First-principles data

Formula, System, Theory, Remark, Result
gaseous WCl2(OH), name: dichloro(hydroxo)tungsten, ωB97M-V//ωB97X-D3(BJ), a ground state's spin is unsure, positive-ion energy change on relaxing from the neutral's geometry -0.66 eV; ΔE for anion relaxation from the neutral equilibrium structure -0.08 eV
"HfO2(-111) (monoclinic, hydroxylated, 2.3 terminal OH nm⁻² + 2.3 bridging OH nm⁻²)", "N atom (in C6H15HfN2; bonded to 2 C and Hf, and to Hf of the surface; N-C 1.47 to 1.49 Å, N-Hf 2.16 Å, N-surface Hf 2.49 Å) of the adsorbed product of the step O-Hf(NEtMe)3* → O-Hf(NEtMe)(NMeCHMe)* + HNEtMe (earlier: Hf(NEtMe)4 binds at O-H and loses NEtMe as HNEtMe), adsorbed at a surface density of 0.76 × 10¹⁴ per cm²", PBEsol ΔSCF on r2SCAN+rVV10 geometries, not checked against measurements; the product may have lower forms, N 1s core-level shift relative to N bonded to 2 C and one Hf in gas-phase Hf(NEtMe)4 0.45 eV
bare (111) face of copper, "reaction Co(CO)3(NO) → O* + C3CoNO3*, lateral cell area 0.88 nm², under 10 Pa of gas", transition-state theory on optB88-vdW//r2SCAN+rVV10, r2SCAN+rVV10 missed its lab check on sticking probabilities; with estimated vibrations, "Arrhenius activation energy for reaction from the adsorbed state (250 °C) 0.71 eV; log10 k_fwd (k_fwd in s⁻¹, adsorbed reactant) at 250 °C 7.1; log10 of the back-reaction rate constant in s⁻¹ at 250 °C -1.0; log₁₀ of the forward reaction rate per surface site (s⁻¹) at 250 °C, back reaction ignored -2.1"
monoclinic Ga2O3, "W substituting for Ga, charge +2, spin 1/2, on the Ga site with 6 O at a mean 2.00 Å, about Cs symmetry, nucleus: O with 1 W at 1.91 Å and 2 Ga at 1.93 Å, 1.91 Å from the atom with the most spin", r2SCAN on HSE06 geometries, in a test radical the isotropic part was over 25% off the all-electron value, "¹⁷O A_iso 2.41 MHz; axial component of the ¹⁷O hyperfine tensor, (A∥ − A_iso)/2 1.63 MHz"
the reaction cyclo[CH2CH2CH2CH2CH2]* → cyclo[CH2CH2CH2CH2CH]* + H* on Si-terminated tetragonal MoSi2(112), -, harmonic transition-state theory on optB88-vdW//rev-vdW-DF2, the same calculation in rev-vdW-DF2 missed its lab check on barriers, log10 of the forward rate coefficient in s⁻¹ at 200 °C -1.3; log10 of the forward rate coefficient in s⁻¹ at 300 °C 1.0; log10 of the forward rate coefficient in s⁻¹ at 400 °C 2.6; log10 of the reverse reaction rate per site in s⁻¹ at unit coverages and 300 °C -5.4; log10 of the reaction probability per incident gas molecule at 300 °C -10.4
gas-phase dissociative ionization e⁻ + Bi(NMe2)2 → Bi(NMe2)⁺ + NMe2 + 2 e⁻, -, B2GP-PLYP-D3(BJ)//ωB97X-D3(BJ), not checked against measurements; spin-contaminated, thermodynamic threshold energy at 0 K 8.41 eV
P adatom layer on CoAl(110) terminated by both Al and Co atoms, 0.91 nm² surface supercell, rev-vdW-DF2, not checked against measurements, "mean reaction energy per adsorbate for forming the adlayer from PH3(g) and H2(g), at 13.2 nm⁻² -1.03 eV; mean reaction energy per adsorbate for forming the adlayer from PH3(g) and H2(g), at 15.4 nm⁻² -0.91 eV; mean reaction energy per adsorbate for forming the adlayer from PH3(g) and H2(g), at 17.6 nm⁻² -0.83 eV"
a-SiO2 with a surface Si-CH3 concentration of 4.1 × 10¹⁴ cm⁻², "etch step (*O)3Si(CH3) + HF(g) → (*O)2SiF(CH3) + *OH (HF breaking the Si-O back bond), at the Si atom initially coordinated to three O at 1.62, 1.64 and 1.67 Å and one C at 1.85 Å, breaking the 1.62 Å bond, 1.45 nm² supercell", HSE06-D3(BJ)//r2SCAN+rVV10, r2SCAN+rVV10 missed its lab check on barriers; may include the release of crowding strain; one patch of a glass that a learned potential made; one site of one small amorphous model, "Ea (from the adsorbed state) 1.20 eV; TS energy relative to isolated reactants 0.81 eV; backward activation energy Ea,b 0.89 eV"